Calculated properties

Compound & Space group & Functional & Result \\
\hline
Sr3Ca2Al5Sn & P-6m2 & DFT (r2SCAN) & ε2^inter(0.5 eV) 22; ε2^inter(0.75 eV) 21; ε2^inter(1 eV) 26; ε2^inter(1.25 eV) 27; ε2^inter(1.5 eV) 25; ε2^inter(2 eV) 24 \\
Ca-Pt-Cu-In compound Ca2Pt5Cu2In & P4/mbm, No. 127 & DFT (r2SCAN) & ε2^inter(3 eV) 12; ε2^inter(5 eV) 5.8 \\
Nb-V-Mo compound Nb4VMo & P-3m1, No. 164 & DFT (r2SCAN) & ε2^inter(3 eV) 19; ε2^inter(5 eV) 17 \\
La-Al-Sn compound La2AlSn8 & P4/mmm, No. 123 & DFT (r2SCAN) & ε2^inter(0.5 eV) 139; ε2^inter(0.75 eV) 65; ε2^inter(1 eV) 46; ε2^inter(1.25 eV) 41; ε2^inter(1.5 eV) 32; ε2^inter(2 eV) 20 \\